Pd3Fe (Fm-3m) by MEAM (force field) → lowest optical phonon at the zone centre (negative if imaginary) -106.0 cm⁻¹
Co5Al2Cu (P3m1) by EAM (force field) → lowest optical phonon at the zone centre (negative if imaginary) 41.60 cm⁻¹
Ga3AlAs4 (I-42m), +1% biaxial strain in the (100) plane by r2SCAN meta-GGA → lowest optical phonon at the zone centre (negative if imaginary) 84.04 cm⁻¹
Al4P3As (Amm2) by PET-OMat-S (machine-learned potential) → lowest optical phonon at the zone centre (negative if imaginary) 81.55 cm⁻¹